[LDA] MnVRh2 (P4/mmm), 1 + 1 superlattice (remark: not the ground state; doubtful: it includes the strain energy of another functional's geometry): ΔH_f = -0.12 eV per atom
[MS0] GaBiSe (C2/m): effective mass of electrons = 0.22 m0
[HSE06] ZrMoMgC (P63mc): average DOS within approximately ±0.4 eV of the Fermi level = 0.559 states/eV per atom
[PBEsol] Ca4Pt4AlCd (Pmmm), 1 + 1 superlattice: average DOS within approximately ±0.4 eV of the Fermi level = 0.397 states/eV per atom
[r2SCAN] Ga2Se2S (I41md): harmonic average of the effective mass of holes over crystal directions = 0.447 m0, optical transition energy (median) = 5.994 eV
[PET-OMat-S (machine-learned potential)] CrWB8 (Pmn21), 2 + 2 superlattice: K_0 = 259 GPa
[HSE03] MgNbCo2 (Fm-3m): average DOS within approximately ±0.4 eV of the Fermi level = 0.569 states/eV per atom, spin polarization P close to the Fermi level = -14.58 %, maximum site-projected spin moment = 1.821 μ_B
[PBEsol] Pt4CoNi (P4/mmm), 1 + 1 superlattice: atomic volume = 13.6 Å3/atom
[HSE06] V2CGe (P63/mmc) (remark: doubtful: it includes the strain energy of another functional's geometry): ΔH_f = -0.60 eV per atom
[r2SCAN+D3(BJ)] NbS2H, sheet, two layers, parallel, S over S: E_vac − E_CBM = 4.35 eV
[PET-OMat-S (machine-learned potential)] rock-salt scandium nitride (Fm-3m): ΔH_f = -1.97 eV per atom [measured: formation enthalpy = -75 kcal/mol (298 K)]
[PET-OMat-S (machine-learned potential)] ZrNiAuSi2 (I-4m2): ΔH_f = -0.55 eV per atom
[PBEsol0] ScSbIn2O6 (R3), 2 + 2 superlattice: calculated band gap = 3.09 eV
[PET-MAD-S 1.6 (machine-learned potential)] AgCu2I2Br2 (Cmm2), 1 + 1 superlattice: θ_D from the mean sound velocity = 119.0 K
[PET-MAD-S 1.6 (machine-learned potential)] MgCdScN (P2/m), 3 + 3 superlattice: ΔH_f = -0.06 eV per atom
[PBEsol] Ti4CrMoCo2 (P4/mmm), 1 + 1 superlattice: ΔH_f = -0.24 eV per atom
[r2SCAN] Ti2GaGe (P63/mmc): D_calc = 5.591 g/cm³, mean distance to the closest neighbouring atom = 2.578 Å, cell length a = 3.477 Å, cell parameter along the c axis = 13.51 Å, average bond length from Ge to its 6 closest atoms = 2.531 Å
[PBEsol+DMFT] ZrNiCuAl (P-3m1): largest lasting magnetic moment of any d shell in the paramagnetic regime = 0.061 μ_B, max. instantaneous d moment = 1.020 μ_B, QP mass enhancement = 1.083
[RS-DDH] Zn4S2TeSe (I-4), 1 + 1 superlattice: calculated band gap = 2.42 eV
[PBEsol] TaW (Pm-3m): average DOS within approximately ±0.4 eV of the Fermi level = 0.734 states/eV per atom
[BEEF-vdW] LaYMnRh2 (Pmmn), 2 + 2 superlattice: average DOS within approximately ±0.4 eV of the Fermi level = 0.804 states/eV per atom, spin polarization P close to the Fermi level = -27.64 %, maximum site-projected spin moment = 3.679 μ_B
[PBEsol] Mn6CoNi (P-6m2), 2 + 2 superlattice: atomic volume = 10.2 Å3/atom
[PBEsol] CoNi2InSb (P-6m2): atomic volume = 15.1 Å3/atom
[r2SCAN] LiMgIr4Sn4 (P21/m), 2 + 2 superlattice: D_calc = 11.44 g/cm³, mean distance to the closest neighbouring atom = 2.668 Å, cell length a = 8.825 Å, b-axis length = 4.315 Å, cell parameter along the c axis = 9.722 Å, ∠(a, c) of the conventional cell = 90.05 deg